ordered HfS0.5Se1.5 in Pmn2_1, sheet, 2 layers | HSE06+D3 | cleaving energy: 0.24 J/m²
GaAlSe3 in Cmc2_1, sheet, 2 layers | r2SCAN+D3(BJ) | cleaving energy: 0.31 J/m²